Computed values

Al3NiCoRu in #99, ε_biax = +2% in the (110) plane | HSE | lowest optical phonon frequency at Γ (imaginary shown as negative): 124.1 cm^-1
NbTaAsP in #7 | SOGGA | lowest optical phonon frequency at Γ (imaginary shown as negative): 116.5 cm^-1